Computed values

According to HSE, H-decorated O vacancy near the interface of amorphous SiO2 on amorphous InGaZnO4 (2.2 Å deep in a-InGaZnO4, measured from interface 1) (remark: one site in one model; a lower structure may be missing; the passivant doesn't stay bonded at the defect; includes a wider rearrangement of the stack; its depth differs with its charge; not checked against measurements) has a binding energy (positive if bound) relative to interstitial H 6.0 Å into the amorphous InGaZnO4 (Fermi level at the VBM of amorphous InGaZnO4) of 0.21 eV and a binding energy (positive if bound) relative to interstitial H 6.0 Å into the amorphous InGaZnO4 (Fermi level at mid-gap of amorphous InGaZnO4) of 0.21 eV.